Simulation summary

With HSE06, we obtain for a Sc atom occupying a W lattice site (Sc_W) in 2H-tungsten(IV) selenide (space group P63/mmc) a dNN(Sc–Se) at q = 0 of 2.59 Å, a displacement of Sc from the lattice site in charge state 0 of 0.02 Å, a dNN(Sc–Se) at q = -2 of 2.59 Å, a displacement of Sc from the lattice site in charge state -2 of 0.01 Å, a dNN(Sc–Se) at q = -3 of 2.58 Å and a displacement of Sc from the lattice site in charge state -3 of 0.01 Å. Calculations on Sc on Mo's site in free-standing monolayer 2H-MoSe2 with HSE06 (remark: such sites, shapes and spins missed their lab check) yield a minimum Sc–Se distance for defect charge +1 of 2.61 Å, a Bader charge of Sc for the defect in charge state +1 of 1.69 e, a minimum Sc–Se distance for defect charge 0 of 2.63 Å, a Bader charge of Sc for the defect in charge state 0 of 1.68 e, a minimum Sc–Se distance for defect charge -1 of 2.61 Å and a Bader charge of Sc for the defect in charge state -1 of 1.67 e.